Task: estimate the r2SCAN result for Ba3SrPb2O8 [Amm2].
Answer: effective mass of electrons 0.45 mₑ

Q: What does WC+SOC give for Zn3Se2Te [I-4m2]?
A: The effective mass of electrons is 0.07 mₑ.

Task: estimate the TASK result for Ca2OF2 [P-3m1].
Answer: effective mass of electrons 1.10 mₑ

Q: What does r2SCAN give for BaBiSe2F [P4/nmm]?
A: The effective mass of electrons is 0.16 mₑ.

Task: estimate the r2SCAN result for Cd5BeS3Te3 [Cm] ((001) in-plane biaxial strain of -1.2%).
Answer: effective mass of electrons 0.15 mₑ

Task: estimate the rVV10 result for C22H12S4 [P-1] (under 4 GPa) (remark: doubtful: the cell isn't fully relaxed).
Answer: effective mass of electrons 2.52 mₑ

Q: What does optPBE-vdW give for LiTiIrSn [F-43m]?
A: The effective mass of electrons is 0.92 mₑ.

Task: estimate the BLYP result for MgCdZnTe3 [P63mc].
Answer: effective mass of electrons 0.09 mₑ